Calculated properties

trigonal Ga3AlN2P2 in P3m1 by PET-MAD-S 1.6 (machine-learned potential) => frequency of the lowest Γ-point optical mode (negative values denote imaginary frequencies) 71.16 1/cm
orthorhombic CdZn2S2Se in Imm2 by GGA-PBEsol => frequency of the lowest Γ-point optical mode (negative values denote imaginary frequencies) 56.49 1/cm
rhombohedral Mg5S4Se in R3m by GGA-PBE => frequency of the lowest Γ-point optical mode (negative values denote imaginary frequencies) 43.35 1/cm
Al2NP in Amm2 by rVV10 => frequency of the lowest Γ-point optical mode (negative values denote imaginary frequencies) -205.9 1/cm